Computed values

* chalcopyrite AgAlTe2: r²SCAN+rVV10 vibrational free energy (50 K) 25 meV/atom, vibrational free energy (100 K) 18 meV/atom, vibrational free energy (200 K) -9 meV/atom, vibrational free energy (298 K) -47 meV/atom, vibrational free energy (600 K) -206 meV/atom, vibrational free energy (1000 K) -477 meV/atom
* BaNd2In2O7 (space group P42/mnm, No. 136): r2SCAN vibrational free energy (50 K) 51 meV/atom, vibrational free energy (100 K) 48 meV/atom, vibrational free energy (200 K) 35 meV/atom, vibrational free energy (298 K) 13 meV/atom, vibrational free energy (600 K) -93 meV/atom, vibrational free energy (1000 K) -291 meV/atom
* MgInGaSe4 (space group I-4): r²SCAN+rVV10 vibrational free energy (50 K) 29 meV/atom, vibrational free energy (100 K) 24 meV/atom, vibrational free energy (200 K) 2 meV/atom, vibrational free energy (298 K) -30 meV/atom, vibrational free energy (600 K) -173 meV/atom, vibrational free energy (1000 K) -421 meV/atom
* FeGa2S4 (space group I-42m, No. 121): r2SCAN vibrational free energy (50 K) 42 meV/atom, vibrational free energy (100 K) 39 meV/atom, vibrational free energy (200 K) 25 meV/atom, vibrational free energy (298 K) 1 meV/atom, vibrational free energy (600 K) -114 meV/atom, vibrational free energy (1000 K) -325 meV/atom
* BaP10 (space group Cmc21, No. 36): r2SCAN vibrational free energy (50 K) 50 meV/atom, vibrational free energy (100 K) 47 meV/atom, vibrational free energy (200 K) 33 meV/atom, vibrational free energy (298 K) 10 meV/atom, vibrational free energy (600 K) -98 meV/atom, vibrational free energy (1000 K) -299 meV/atom
* PbCl2-type EuCl2: r²SCAN+rVV10 vibrational free energy (50 K) 24 meV/atom, vibrational free energy (100 K) 19 meV/atom, vibrational free energy (200 K) -5 meV/atom, vibrational free energy (298 K) -41 meV/atom, vibrational free energy (600 K) -193 meV/atom, vibrational free energy (1000 K) -455 meV/atom
* BaCuF4 (space group Cmc21, No. 36): r2SCAN vibrational free energy (50 K) 41 meV/atom, vibrational free energy (100 K) 38 meV/atom, vibrational free energy (200 K) 22 meV/atom, vibrational free energy (298 K) -4 meV/atom, vibrational free energy (600 K) -125 meV/atom, vibrational free energy (1000 K) -342 meV/atom
* BaVTeO6 (space group P-31c): r2SCAN vibrational free energy (50 K) 68 meV/atom, vibrational free energy (100 K) 66 meV/atom, vibrational free energy (200 K) 56 meV/atom, vibrational free energy (298 K) 38 meV/atom, vibrational free energy (600 K) -51 meV/atom, vibrational free energy (1000 K) -224 meV/atom
* CrIrF6 (space group R-3, No. 148): r²SCAN+U vibrational free energy (50 K) 61 meV/atom, vibrational free energy (100 K) 60 meV/atom, vibrational free energy (200 K) 50 meV/atom, vibrational free energy (298 K) 33 meV/atom, vibrational free energy (600 K) -58 meV/atom, vibrational free energy (1000 K) -233 meV/atom
* CuRhO2 (space group P63/mmc, No. 194): r2SCAN vibrational free energy (50 K) 69 meV/atom, vibrational free energy (100 K) 67 meV/atom, vibrational free energy (200 K) 57 meV/atom, vibrational free energy (298 K) 40 meV/atom, vibrational free energy (600 K) -46 meV/atom, vibrational free energy (1000 K) -216 meV/atom
* CuGaSiSe4 (space group I-4, No. 82): r2SCAN vibrational free energy (50 K) 33 meV/atom, vibrational free energy (100 K) 29 meV/atom, vibrational free energy (200 K) 9 meV/atom, vibrational free energy (298 K) -22 meV/atom, vibrational free energy (600 K) -157 meV/atom, vibrational free energy (1000 K) -396 meV/atom
* LiSr3SbO6 (space group R-3c, No. 167): r2SCAN vibrational free energy (50 K) 55 meV/atom, vibrational free energy (100 K) 53 meV/atom, vibrational free energy (200 K) 41 meV/atom, vibrational free energy (298 K) 21 meV/atom, vibrational free energy (600 K) -79 meV/atom, vibrational free energy (1000 K) -269 meV/atom